DFT results

We ran ωB97M-V/SMD//B3LYP-D4 on HF-induced Si–Si bond scission in the silicon model cluster SiH(SiH<sub>3</sub>)<sub>2</sub>–SiH<sub>3</sub> in the aqueous phase (3 extra explicit H2O, [etchant] = 1 M, direct route, no adduct) (remark: this method missed its lab check; the change with temperature is unreliable) and found that its Δ‡G at 80 °C (greatest increase from the reactants or any preceding local minimum) is 127.7 kJ mol⁻¹ and its log10 of the Eyring rate constant per bond (s⁻¹) at 80 °C and 1 M etchant is -6.0.